With DFT-LDA, we obtain for monoclinic RhSb₃Se₄S₄ [C2/m, No. 12] (remark: doubtful: it includes the strain energy of another functional's geometry) a formation energy referenced to the R3̄m phases of RhSb₃S₈ and RhSb₃Se₈ of 0.531 meV per atom.